DFT results

Q: What does ωB97M-V/C-PCM//B3LYP-D4 give for aqueous-phase Si–N bond scission by F⁻/NH4⁺ in the SiN_x model cluster Si(NH2)3-NH2 (3 extra explicit H2O, [preassociated etchant] = 1 M, associative mechanism) (remark: this method missed its lab check; ωB97M-V's Si-N barriers are far below those from measured etch rates)?
A: The Gibbs free energy barrier at 25 °C (largest rise from the reactants or any preceding minimum) is 46.8 kJ/mol and the per-bond log10 TST rate (rate in s⁻¹) for 1 M preassociated etchant at T = 25 °C is 4.6.

Task: estimate the r2SCAN+rVV10//rev-vdW-DF2 result for the reaction SiClI* → SiI* + Cl* on Si-terminated hexagonal MoSi2(10-11) (remark: the same calculation in rev-vdW-DF2 missed its lab check; the surface itself rearranges).
Answer: energy barrier for the surface reaction from the adsorbed initial state 0.36 eV

Task: estimate the LAK on r2SCAN geometries result for an O atom (bonded to 2 In and 1 Ga; 3.54 Å from the defect) at interstitial H (charge -1; as a hydroxyl; nearest metals Ga at 2.5 Å, Zn at 2.5 Å, Ga at 2.9 Å, Zn at 2.9 Å and Zn at 3.2 Å) in amorphous InGaZnO4 of low density (4.75 g/cm³) (remark: such values missed their lab check; a learned potential made the glass; metals trap two of the electrons, and in HSE06 such forms are almost never as stable as charge +1; includes a lasting rearrangement of the glass).
Answer: C_Q(¹⁷O) 4.39 MHz

Q: What does ωB97X-D3(BJ) give for the gas-phase reaction MoOCl4 + Si(OOH)(OSiH3)3 → MoO(OOSi(OSiH3)3)Cl3 + HCl (second reactant: a molecular model of a hydroperoxide; surface modeled: silica)?
A: The Mo–Cl interatomic distance for the bond that reacts in the first reactant is 2.27 Å, the Mayer's bond order for the reacting molybdenum-chlorine bond in the first-listed reactant is 1.09, the Hirshfeld charge of Mo in the first reactant is 0.82 e, the H–O interatomic distance for the bond undergoing reaction in the second reactant is 0.97 Å and the MBO(H–O) for the reacting bond in the second reactant is 0.96.

Q: What does PBEsol ΔSCF on r2SCAN geometries give for an O atom (bonded to 2 Hf at 2.00 to 2.06 Å and 1 Pt at 2.07 Å; 2.0 Å into the monoclinic HfO2(010) from the electrode's outer plane) in a stack of monoclinic HfO2(010) between Pt(111) electrodes (remark: atoms' shifts narrowly missed their lab check; one small model of the interface; the oxide's binding energies are probably too high)?
A: The O 1s core-level binding energy referenced to E_F and calibrated against one experimental peak is 530.02 eV.

Q: What does r2SCAN give for monoclinic Hf0.5Zr0.5O2, space group P21/c, with Ce substituted on 6.25% of the cation sublattice (in-plane cell vectors of the polar phase's (001) plane scaled by -2% biaxial strain, own orientation of lowest energy, one special quasi-random Hf15Zr15Ce2O64 cell) (remark: not checked against measurements)?
A: The relative energy (polar Pca2_1 film = 0) is -30.4 meV per formula unit.

Q: What does HSE06 give for an interstitial lithium atom complexed with a substitutional copper impurity at the zinc site in wurtzite zinc monoxide (P63mc) (ground-state configuration in each charge state) (remark: not checked against measurements)?
A: The (+1/0) charge transition level above the VBM at -1.5% hydrostatic volume change is 1.684 eV, the (+1/0) charge transition level above the VBM at +1.5% hydrostatic volume change is 1.607 eV, the defect level E(+1/0) − E_v, (001) biaxial strain of -2% is 1.605 eV, the defect level E(+1/0) − E_v, (001) biaxial strain of +2% is 1.632 eV, the Fermi level above E_V at which the stable charge state changes between +1 and 0, for the lowest-energy defect orientation at -1% strain under uniaxial stress along [100] is 1.630 eV and the Fermi level above E_V at which the stable charge state changes between +1 and 0, for the lowest-energy defect orientation at +1% strain under uniaxial stress along [100] is 1.647 eV.

Q: What does HSE06-D3(BJ)//r2SCAN+rVV10 give for trichloro(cyclopentadienyl)hafnium adsorbed on OH-terminated amorphous Al2O3 (7.2 OH nm⁻²) (1.11 nm² surface unit cell) (remark: not checked against measurements; includes a surface proton's move; one patch of a glass that a learned potential made; the slab has a lower form)?
A: The E_ads of the molecule (negative = bound) is -2.05 eV.

Task: estimate the ωB97M-V/SMD//B3LYP-D4 with no outer waters result for [RuF5(OH)]2- (solvent: water) (octahedrally coordinated, triplet spin state).
Answer: q_IAO(Ru) 1.87 e, IAO atomic charge averaged over the F ligands -0.67 e, partial charge on the hydroxide ligand from intrinsic atomic orbital analysis -0.52 e, charge of the most positive hydrogen atom in the intrinsic atomic orbital basis 0.379 e and spin population ρ_s(Ru) 1.68

Task: estimate the rev-vdW-DF2 result for the band of the bend of SiH bonded to two C and Si (the lower in wavenumber of 2 such; one mode per cell) at the reacting site after the step CH3(g) + H* → CH4(g) (at a surface Si atom) on H-covered 3C-SiC(001)-2×1 (1.5 nm² supercell) (remark: the product may have lower forms; less sure, as it couples to atoms that were held).
Answer: ν̃_harm 615 cm^-1

Q: What does binary-encounter-Bethe (BEB) theory on Hartree-Fock orbitals with an ωB97M-V threshold give for gaseous AsH2(NHMe) (name: (methylamino)arsine) (remark: not checked against measurements)?
A: The electron-impact total ionization cross section (TICS) at 70 eV is 9.91 Å², the electron-impact total ionization cross section (TICS) at 100 eV is 9.45 Å², the electron-impact total ionization cross section (TICS) at 200 eV is 7.28 Å², the electron-impact total ionization cross section (TICS) at 500 eV is 4.17 Å² and the electron-impact total ionization cross section (TICS) at 1000 eV is 2.50 Å².

Task: estimate the DLPNO-CCSD(T)/CBS//B3LYP-D4 plus ωB97M-V/SMD solvation result for the aqueous cleavage of the Si-Si bond of SiH2(SiH3)-SiH3 (a cluster model of silicon) by HO2⁻ (keeping its O-O bond) (3 further explicit waters, etchant at 1 mol/L, associative path) (remark: this method missed its lab check; in ωB97M-V/SMD it lies below a neighboring minimum, so is no barrier from that side).
Answer: Gibbs free energy of TS3 (H transfer) relative to the separated reactants at 25 °C 60.5 kJ/mol